At the HISS level, a substitutional Ga impurity at the Si site paired with a substitutional vanadium impurity at the Si site in 4H-SiC (hk configuration on Si sites, total magnetic moment 0 μ_B for q = 0 and 1 μ_B for q = -1) (remark: such values missed their lab check) shows a relaxation energy in charge state 0, from the equilibrium geometry of charge state -1 of 0.39 eV, a Huang–Rhys factor on the q = 0 potential energy surface, starting from the q = -1 structure of 4.6, an effective harmonic phonon energy of the q = 0 potential energy curve in the 0/-1 configuration coordinate diagram of 79 meV, a relaxation energy in charge state -1, from the equilibrium geometry of charge state 0 of 0.40 eV, a Huang–Rhys factor on the q = -1 potential energy surface, starting from the q = 0 structure of 4.8 and an effective harmonic phonon energy of the q = -1 potential energy curve in the 0/-1 configuration coordinate diagram of 78 meV. At the HSE06 on r2SCAN geometries level, an O atom (neighbours Ga at 1.78 Å (which has 4 O), In at 1.97 Å (4 O); 2.92 Å from the defect) at an O vacancy (charge 0; the missing O was bonded to 2 In and 1 Ga; nearest metals In at 1.8 Å, Ga at 1.8 Å, In at 2.5 Å, Ga at 3.6 Å and Ga at 3.6 Å) in amorphous indium-gallium oxide (1:2 In:Ga) (remark: such values missed their lab check; a learned potential made the glass) shows a C_Q (e²qQ/h) of ¹⁷O of -7.74 MHz and an electric-field-gradient (EFG) asymmetry η of 0.28. According to ωB97M-V//r2SCAN+rVV10, the reaction H* + H* → H2(g) (recombinative desorption) at two top atoms that face each other across a trough (Ga-H and As-H) on otherwise clean GaAs(110) surface (1.35 nm² supercell) (remark: r2SCAN+rVV10 missed its lab check on barriers) has an activation energy E$_{a}$ of 1.02 eV and an activation energy of the reverse reaction starting from the adsorbed products of 1.32 eV. At the rev-vdW-DF2 level, CH$_{3}$CH$_{2}$CH$_{2}$* → CH$_{3}$CHCH$_{2}$* + H* on the Sc/Si-terminated ScSi(010) surface (lattice constants c < a < b) (remark: this method missed its lab check) shows an activation energy from the adsorbed reactant of 0.79 eV. At the r2SCAN+rVV10//rev-vdW-DF2 level, CH2CCHCCH adsorbed on Ir(100) (remark: the same calculation in rev-vdW-DF2 missed its lab check on binding energies) shows a harmonic Gibbs free energy of adsorption at 10 Pa and 200 °C of -4.81 eV, a harmonic Gibbs free energy of adsorption at 10 Pa and 300 °C of -4.48 eV and a harmonic Gibbs free energy of adsorption at 10 Pa and 400 °C of -4.15 eV. According to r²SCAN, Cr at an interstitial site in Pb$_{2}$ZrTiO$_{6}$ [R3m] has a nearest-neighbour distance d$_{NN}$ of Cr (neighbour: O), charge +1 of 1.99 angstrom. According to HISS, a substitutional La impurity at the Hf site in HfZrO$_{4}$ [Pc] (spin state with total moment 3 μB for defect charge +2 and 2 μB for defect charge +1) (remark: the same atoms are lower as another defect; the spin is unsure; such values missed their lab check) has a relaxation energy in charge state +2, from the equilibrium geometry of charge state +1 of 1.29 eV, a Huang–Rhys factor on the q = +2 potential energy surface, starting from the q = +1 structure of 39, an effective harmonic phonon energy of the q = +2 potential energy curve in the +2/+1 configuration coordinate diagram of 28 meV, a relaxation energy in charge state +1, from the equilibrium geometry of charge state +2 of 1.41 eV, a Huang–Rhys factor on the q = +1 potential energy surface, starting from the q = +2 structure of 41 and an effective harmonic phonon energy of the q = +1 potential energy curve in the +2/+1 configuration coordinate diagram of 30 meV. According to RPBE, intergranular diffusion of Ga along the Σ5 (310)[001] symmetrical tilt boundary in fcc Rh (remark: the same calculation in r2SCAN missed its lab check; may depend on the cell's width) has a Ga interstitial/interstitialcy migration energy, [001] direction of 1.36 eV.